orthorhombic sodium thallium chloride Na3TlCl4 [No. 47] by r2SCAN+rVV10 -> minimum Na–Cl interatomic distance 2.71 Å, minimum Tl–Cl interatomic distance 2.96 Å
monoclinic cobalt aluminum fluoride CoAl2F9 [No. 12] by r2SCAN+U -> heat of formation -3.27 eV atom⁻¹
rhombohedral PaTl3Sb3S8 [No. 166] by r2SCAN+rVV10 -> DOS at EF with SOC 0.24 per eV per atom
monoclinic Ca2K3SbO6 [No. 12] by r²SCAN -> electron density-of-states effective mass 0.46 m₀, effective density of states in the conduction band at 300 K 7.7e+18 cm^-3, CB1–CB2 separation 2.81 eV, effective mass of holes 4.5 m₀, valence-band density-of-states effective mass 10 m₀, valence band effective density of states Nv at 300 K 8.3e+20 cm^-3
Hf4Fe5Al [P4/mmm] by r²SCAN -> (ρλ)_max (worst transport axis) 107 ×10⁻¹⁶ Ω m², charge-current spin polarization Pj 11 %
tetragonal Sc2Rh3In intermetallic [No. 123] by r²SCAN -> Bader volume averaged over Sc sites 9.9 Å3, Bader volume averaged over Rh sites 21.1 Å3, Bader volume averaged over In sites 15.6 Å3
SrCo2Si2 [Fddd] by r²SCAN -> plasma energy ħω_p 2.94 eV, root-mean-square Fermi velocity 3.55 ×10⁵ m/s, product of electrical resistivity ρ and carrier mean free path λ 21.7 ×10⁻¹⁶ Ω m², minimum unscreened plasma frequency 2.81 eV, ħω_p (max) 3.02 eV, ρ × λ (best axis) 20.5 ×10⁻¹⁶ Ω m²
hexagonal ordered Hf2In0.5Al0.5N [No. 187] by r²SCAN -> DOS at EF with SOC 0.32 per eV per atom
MgAl2O4 [Pnma] by r2SCAN shifted to the HSE06 gap -> refractive index n (λ → ∞) 1.68, high-frequency dielectric constant ε∞ 2.83, real part of the complex refractive index at 589 nm 1.70, long-wavelength refractive-index anisotropy 0.025, birefringence value (Δn) at λ = 589 nm 0.026, Abbe no. 68 [measured: MgAl2O4 (Fd-3m): electronic permittivity = 2.95 (square of refractive index, labelled sodium D line); MgAl2O4 (spinel, Fd-3m): refractive index = 1.72 (visible light)]
monoclinic La8NiSn2 intermetallic [No. 12] by r²SCAN -> CIELAB lightness L* 80, redness (a*) 1, CIELAB b* (+ yellow, − blue) 2, CIELAB chroma C* 2
cubic nickel sulfide Ni5S8 [No. 216] by r²SCAN -> shear modulus of elasticity 37.9 GPa, Young modulus 99.5 GPa, Poisson's ratio 0.31, theoretical density 4.42 g/cm^3, bulk modulus 88.6 GPa, universal anisotropic index 0.02
tetragonal Y2RhSn intermetallic [No. 123] by r²SCAN -> plasma energy ħω_p 4.59 eV, root-mean-square Fermi velocity 5.74 ×10⁵ m/s, product of electrical resistivity ρ and carrier mean free path λ 14.8 ×10⁻¹⁶ Ω m², minimum unscreened plasma frequency 4.00 eV, ħω_p (max) 4.86 eV, ρ × λ (best axis) 13.0 ×10⁻¹⁶ Ω m²
tetragonal zirconium tantalum antimonide Zr5TaSb2 [No. 140] by r²SCAN -> real part ε1 of the complex permittivity for 633 nm light 0.79, imaginary part of the relative permittivity at 633 nm 22
D019 PtCo3 by r²SCAN -> dNN(Co–Co) 2.44 Å, minimum Co–Pt interatomic distance 2.60 Å
orthorhombic potassium palladium protactinium telluride KPdPaTe3 [No. 63] by r2SCAN+rVV10 -> effective mass of electrons 17.00 m₀
monoclinic PuK2I4Br2 [No. 12] by r2SCAN+U -> EFG Vzz (K) -0.97 ×10²¹ V/m², K-site field-gradient asymmetry parameter 0.15, magnitude of the K quadrupole coupling constant 1.41 MHz, K NQR frequency ν_NQR (highest line) 0.706 MHz, EFG Vzz (I) 17.2 ×10²¹ V/m², I-site field-gradient asymmetry parameter 0.43
tetragonal ScPtAl5 intermetallic [No. 123] by r²SCAN -> average interband ε₂ between 800 and 2500 nm 18
LiPbClF2 [Cmcm] by HSE -> calculated E_gap 5.42 eV
monoclinic rubidium thallium protactinium selenide RbTl2PaSe4 [No. 10] by r2SCAN+rVV10 -> minimum Pa–Se interatomic distance 2.68 Å, minimum Tl–Se interatomic distance 3.15 Å, minimum Rb–Se interatomic distance 3.27 Å
rhombohedral indium uranium iodide InUI6 [No. 148] by r2SCAN+U -> U spin moment magnitude (with SOC) 2.67 μB
triclinic ordered Hf0.75Zr0.25O2 [No. 2] by r²SCAN -> elastic tensor component C44 93.7 GPa, elastic tensor component C55 139 GPa, elastic tensor component C66 96.9 GPa, elastic tensor component C14 -0.3 GPa, elastic tensor component C15 -2.1 GPa, elastic tensor component C16 -47.6 GPa
orthorhombic SnCa7Ge2N2 [No. 65] by r²SCAN -> theoretical density 3.47 g/cm^3
monoclinic Co3Ni6Pt intermetallic [No. 11] by r²SCAN -> site-resolved magnetic moment (Pt) 0.38 μB
hexagonal neodymium nickel phosphide NdNiP [No. 194] by r²SCAN -> reflectance (λ = 450 nm) 29 %, reflectance (λ = 550 nm) 34 %, reflectance (λ = 633 nm) 40 %, reflectance (λ = 650 nm) 43 %
rhombohedral scandium indium selenide ScInSe2 [No. 166] by r2SCAN+rVV10 -> electron density-of-states effective mass 2.6 m₀, effective density of states in the conduction band at 300 K 1e+20 cm^-3, CB1–CB2 separation 0.03 eV, effective mass of holes 0.21 m₀, valence-band density-of-states effective mass 0.26 m₀, valence band effective density of states Nv at 300 K 3.3e+18 cm^-3
monoclinic potassium indium chloride KIn3Cl4 [No. 13] by r2SCAN+rVV10 -> heat of formation -1.29 eV atom⁻¹
orthorhombic magnesium zinc manganese oxide Mg14ZnMnO16 [No. 47] by HSE -> highest Mn on-site moment magnitude within atom-centered spheres 4.15 μB
orthorhombic Mn3Ru intermetallic [No. 63] by r²SCAN -> EFG Vzz (Ru) -0.30 ×10²¹ V/m², Ru-site field-gradient asymmetry parameter 0.41, magnitude of the Ru quadrupole coupling constant 3.35 MHz, Ru NQR frequency ν_NQR (highest line) 0.974 MHz
Li2MgRuO4 [P2/m] by HSE -> calculated E_gap 2.09 eV
Sc5HfN5 [C2/m] by r²SCAN -> unscreened Drude ħω_p 3.82 eV, smallest principal Drude plasma energy ħω_p 3.48 eV, lowest bulk plasmon energy 14.21 eV, percentage of solar radiation absorbed by an opaque slab 55 %, luminous transmittance of a 10 nm thick film 59 %, width of the photon-energy range with hyperbolic dispersion 0.00 eV
hexagonal sodium copper arsenide Na5CuAs2 [No. 194] by r²SCAN -> mean atoms-in-molecules (AIM) charge on Na 0.79 e, mean atoms-in-molecules (AIM) charge on Cu -0.40 e, mean atoms-in-molecules (AIM) charge on As -1.79 e
cubic barium lutetium uranium oxide Ba2LuUO6 [No. 225] by r2SCAN+U -> magnetic moment 0.00 μB per atom